Compound; Space group; Case; Functional; Result
NaCu₃O₂; R3̄m; -; SevenNet-0 (machine-learned potential); bulk modulus B0 69 GPa
CdMnSe₂; Pm; (100) biaxial strain, ε = +3%; r2SCAN meta-GGA; electron band mass 0.16 m_e
BaCaHf₂O₆; I4mm; -; DFT-LDA; "cell length a 5.756 Å; lattice parameter c 8.292 Å; density 7.621 g/cc; average nearest-neighbor distance ⟨dNN⟩ 2.131 Å"
ordered AlP₀.₅As₀.₅; P4̄m2; -; DFT (PBE); bulk modulus B0 74 GPa